Calculated properties

Within DFT-HSE06, Bi₄Rb₄TiZr [No. 23] is found to have a theoretical E_g^dir of 0.651 eV, a Hill-averaged shear modulus G_H of 5.95 GPa, a polycrystalline Young's modulus (Hill) of 15.77 GPa, a Hill-averaged Poisson ratio of 0.325, a longitudinal wave speed c_L in a polycrystal of 2.160 km/s and a v_t (polycrystal) of 1.101 km/s.